Q: What does HSE06+D3(BJ) give for Hf2PtS4Te2 [P3m1] (remark: doubtful: it includes the strain energy of another functional's geometry)?
A: The formation enthalpy is -1.20 eV per atom.